First-principles data

r²SCAN run on La₂Mg₃Ni₂Zn [Cm] finished: V_zz(Zn) = 1.93 ×10²¹ V/m², asymmetry parameter of the electric field gradient at Zn = 0.74, unsigned quadrupole coupling constant (QCC) of Zn = 5.70 MHz, highest NQR transition frequency for Zn = 1.57 MHz
r²SCAN run on TiNbAl₂ [I4̄m2] finished: V_zz(Ti) = -4.44 ×10²¹ V/m², asymmetry parameter of the electric field gradient at Ti = 0.00, unsigned quadrupole coupling constant (QCC) of Ti = 26.5 MHz, highest NQR transition frequency for Ti = 5.69 MHz, V_zz(Nb) = -11.2 ×10²¹ V/m², asymmetry parameter of the electric field gradient at Nb = 0.00
r²SCAN run on Hf₂ZnAl₃ [P6₃/mmc] finished: V_zz(Hf) = -8.27 ×10²¹ V/m², asymmetry parameter of the electric field gradient at Hf = 0.00, unsigned quadrupole coupling constant (QCC) of Hf = 674 MHz, highest NQR transition frequency for Hf = 144 MHz, V_zz(Zn) = 3.47 ×10²¹ V/m², asymmetry parameter of the electric field gradient at Zn = 0.00
r²SCAN run on NaCmNb₄O₁₂ [I4/mmm] finished: V_zz(Na) = 0.05 ×10²¹ V/m², asymmetry parameter of the electric field gradient at Na = 0.00, unsigned quadrupole coupling constant (QCC) of Na = 0.126 MHz, highest NQR transition frequency for Na = 0.063 MHz, V_zz(Nb) = 3.50 ×10²¹ V/m², asymmetry parameter of the electric field gradient at Nb = 0.45
r²SCAN run on Ba₅Mg₄In [P4/mmm] finished: V_zz(In) = -5.04 ×10²¹ V/m², asymmetry parameter of the electric field gradient at In = 0.00, unsigned quadrupole coupling constant (QCC) of In = 94.1 MHz, highest NQR transition frequency for In = 15.7 MHz
r²SCAN run on CrFe [Cmme] finished: V_zz(Cr) = 0.75 ×10²¹ V/m², asymmetry parameter of the electric field gradient at Cr = 0.79, unsigned quadrupole coupling constant (QCC) of Cr = 2.73 MHz, highest NQR transition frequency for Cr = 1.50 MHz, V_zz(Fe) = 1.01 ×10²¹ V/m², asymmetry parameter of the electric field gradient at Fe = 0.44
r²SCAN run on Be₃AlH₉ [Cc] finished: V_zz(Al) = -0.26 ×10²¹ V/m², asymmetry parameter of the electric field gradient at Al = 0.63, unsigned quadrupole coupling constant (QCC) of Al = 0.932 MHz, highest NQR transition frequency for Al = 0.262 MHz
r²SCAN+rVV10 run on Au₂Sn₂Sb [Cc] finished: V_zz(Sb) = -8.98 ×10²¹ V/m², asymmetry parameter of the electric field gradient at Sb = 0.75, unsigned quadrupole coupling constant (QCC) of Sb = 118 MHz, highest NQR transition frequency for Sb = 32.5 MHz
r²SCAN+U+rVV10 run on MnGe5Cl12 [C2/m] finished: V_zz(Mn) = 0.79 ×10²¹ V/m², asymmetry parameter of the electric field gradient at Mn = 0.06, unsigned quadrupole coupling constant (QCC) of Mn = 6.34 MHz, highest NQR transition frequency for Mn = 1.90 MHz
r²SCAN+rVV10 run on Cs2SbH [Pnma] finished: V_zz(Cs) = -0.77 ×10²¹ V/m², asymmetry parameter of the electric field gradient at Cs = 0.75, unsigned quadrupole coupling constant (QCC) of Cs = 0.064 MHz, highest NQR transition frequency for Cs = 0.013 MHz, V_zz(Sb) = 47.7 ×10²¹ V/m², asymmetry parameter of the electric field gradient at Sb = 0.02
r²SCAN run on Ca₇SnN₆ [Ibam] finished: V_zz(Sn) = 11.0 ×10²¹ V/m², asymmetry parameter of the electric field gradient at Sn = 0.26
r²SCAN+rVV10 run on C₁₃H₁₅AlN₂ [P1̄] finished: V_zz(Al) = -4.71 ×10²¹ V/m², asymmetry parameter of the electric field gradient at Al = 0.89, unsigned quadrupole coupling constant (QCC) of Al = 16.7 MHz, highest NQR transition frequency for Al = 4.50 MHz